{"compound": "P-3m1 ZrS2(0001) on P-3m1 Ba5Nb4O15(0001)", "method": "r2SCAN+rVV10 with HSE06 band edges", "valence offset (film less substrate) [eV]": -0.670, "conduction offset (film less substrate) [eV]": -3.10}
{"compound": "R-3 NaBiO3(0001) on P63/mmc MoS2(0001)", "method": "r2SCAN+rVV10 with HSE06 band edges", "valence offset (film less substrate) [eV]": -1.58, "conduction offset (film less substrate) [eV]": -0.396}
{"compound": "Fm-3m BaF2(111) on Imma MgB7(001), fit 2", "method": "r2SCAN+rVV10 with HSE06 band edges", "valence offset (film less substrate) [eV]": -5.31, "conduction offset (film less substrate) [eV]": 1.37}
{"compound": "Ag2SeO4 (011) covered by BaF2 (110)", "method": "r2SCAN+rVV10 with HSE06 band edges", "valence offset (film less substrate) [eV]": -2.78, "conduction offset (film less substrate) [eV]": 4.02}
{"compound": "ThOS (001) covered by LaOCl (001)", "method": "r2SCAN+rVV10 with HSE06 band edges", "valence offset (film less substrate) [eV]": -1.40, "conduction offset (film less substrate) [eV]": 2.36}
{"compound": "AlN (10-10) covered by rhombohedral Al2O3 (01-12)", "method": "r2SCAN+rVV10 with HSE06 band edges", "valence offset (film less substrate) [eV]": -1.45, "conduction offset (film less substrate) [eV]": 1.10}
{"compound": "I41/amd HfSiO4(100) on I4/mmm Bi2O2Se(101)", "method": "r2SCAN+rVV10 with HSE06 band edges", "valence offset (film less substrate) [eV]": -4.41, "conduction offset (film less substrate) [eV]": 1.94}
{"compound": "P42/mnm ZnF2(100) on Pnnm OsSb2(110)", "method": "r2SCAN+rVV10 with HSE06 band edges", "valence offset (film less substrate) [eV]": -3.58, "conduction offset (film less substrate) [eV]": 1.69}
{"compound": "Si (111) covered by SnO2 (110), coincidence cell 4", "method": "r2SCAN+rVV10 with HSE06 band edges", "valence offset (film less substrate) [eV]": -2.66, "conduction offset (film less substrate) [eV]": -0.920}
{"compound": "La2Si2O7 (011) covered by ZnSe (110)", "method": "r2SCAN+rVV10 with HSE06 band edges", "valence offset (film less substrate) [eV]": 1.76, "conduction offset (film less substrate) [eV]": -2.85}
{"compound": "MoO3 (100) covered by ε-GaSe (0001)", "method": "r2SCAN+rVV10 with HSE06 band edges", "valence offset (film less substrate) [eV]": 2.89, "conduction offset (film less substrate) [eV]": 1.46}
{"compound": "SiC (110) [F-43m] covered by AlP (110)", "method": "r2SCAN+rVV10 with HSE06 band edges", "valence offset (film less substrate) [eV]": 0.193, "conduction offset (film less substrate) [eV]": 0.235}
{"compound": "PbCl2 (101) covered by SnO2 (101)", "method": "r2SCAN+rVV10 with HSE06 band edges", "valence offset (film less substrate) [eV]": -0.529, "conduction offset (film less substrate) [eV]": -1.93}
{"compound": "trigonal La2O3 (0001) covered by GaAs (111)A, coincidence cell 2", "method": "r2SCAN+rVV10 with HSE06 band edges", "valence offset (film less substrate) [eV]": 3.26, "conduction offset (film less substrate) [eV]": -0.707}
{"compound": "SrGd2O4 (100) covered by MgBr2 (0001)", "method": "r2SCAN+rVV10 with HSE06 band edges", "remark": "4f levels left out", "valence offset (film less substrate) [eV]": -3.01, "conduction offset (film less substrate) [eV]": -2.63}
{"compound": "MgAl2C2 (10-11) covered by AlN (10-10)", "method": "r2SCAN+rVV10 with HSE06 band edges", "valence offset (film less substrate) [eV]": -2.77, "conduction offset (film less substrate) [eV]": 0.345}
{"compound": "Fm-3m CaF2(110) on Fm-3m CsF(100)", "method": "r2SCAN+rVV10 with HSE06 band edges", "valence offset (film less substrate) [eV]": -0.863, "conduction offset (film less substrate) [eV]": 1.28}
{"compound": "Cu3NbS4 (110) covered by Dy2O3 (110)", "method": "r2SCAN+rVV10 with HSE06 band edges", "remark": "4f levels left out", "valence offset (film less substrate) [eV]": -2.08, "conduction offset (film less substrate) [eV]": 0.837}
{"compound": "HfSe3 (001) covered by TiS3 (10-1)", "method": "r2SCAN+rVV10 with HSE06 band edges", "valence offset (film less substrate) [eV]": 0.0675, "conduction offset (film less substrate) [eV]": 0.327}
{"compound": "TlF (001) covered by V2O5 (001)", "method": "r2SCAN+rVV10 with HSE06 band edges", "valence offset (film less substrate) [eV]": -2.06, "conduction offset (film less substrate) [eV]": -2.72}
{"compound": "Fd-3m MgAl2O4(100) on Pm-3m Mg3NF3(100)", "method": "r2SCAN+rVV10 with HSE06 band edges", "valence offset (film less substrate) [eV]": -1.93, "conduction offset (film less substrate) [eV]": -0.140}
{"compound": "F-43m ZnSe(100) on I-42d SiO2(110)", "method": "r2SCAN+rVV10 with HSE06 band edges", "valence offset (film less substrate) [eV]": 3.00, "conduction offset (film less substrate) [eV]": -2.49}
{"compound": "SrGd2O4 (100) covered by CaO2H2 (0001)", "method": "r2SCAN+rVV10 with HSE06 band edges", "remark": "4f levels left out", "valence offset (film less substrate) [eV]": -0.811, "conduction offset (film less substrate) [eV]": 0.244}
{"compound": "monoclinic HfZrO4 (001) [ferroelectric hafnia (100)] covered by SiO2 (110) [I-42d]", "method": "r2SCAN+rVV10 with HSE06 band edges", "valence offset (film less substrate) [eV]": -1.17, "conduction offset (film less substrate) [eV]": 0.937}
{"compound": "P63mc AlN(10-10) on Pnma ScAlO3(110)", "method": "r2SCAN+rVV10 with HSE06 band edges", "valence offset (film less substrate) [eV]": 1.80, "conduction offset (film less substrate) [eV]": 0.913}
{"compound": "trigonal Si3N4 (10-10) covered by Ar (111)", "method": "r2SCAN+rVV10 with HSE06 band edges", "valence offset (film less substrate) [eV]": -5.06, "conduction offset (film less substrate) [eV]": -0.791}
{"compound": "ZrCoBi (110) covered by LiI (100)", "method": "r2SCAN+rVV10 with HSE06 band edges", "valence offset (film less substrate) [eV]": -3.01, "conduction offset (film less substrate) [eV]": 0.656}
{"compound": "ScTaO4 (110) covered by LiCl (100)", "method": "r2SCAN+rVV10 with HSE06 band edges", "valence offset (film less substrate) [eV]": 0.411, "conduction offset (film less substrate) [eV]": 2.51}
{"compound": "PtS (101) covered by SrS (100)", "method": "r2SCAN+rVV10 with HSE06 band edges", "valence offset (film less substrate) [eV]": -1.49, "conduction offset (film less substrate) [eV]": 0.363}
{"compound": "Pbca HfO2(011) on R-3m LiCoO2(0001)", "method": "r2SCAN+rVV10 with HSE06 band edges", "valence offset (film less substrate) [eV]": -0.614, "conduction offset (film less substrate) [eV]": 1.14}
{"compound": "GeSb2Te4 (0001) covered by NiTiO3 (0001)", "method": "r2SCAN+rVV10 with HSE06 band edges", "valence offset (film less substrate) [eV]": -1.31, "conduction offset (film less substrate) [eV]": 2.63}
{"compound": "LaOF (101) covered by MgCl2 (0001)", "method": "r2SCAN+rVV10 with HSE06 band edges", "valence offset (film less substrate) [eV]": -2.43, "conduction offset (film less substrate) [eV]": -1.82}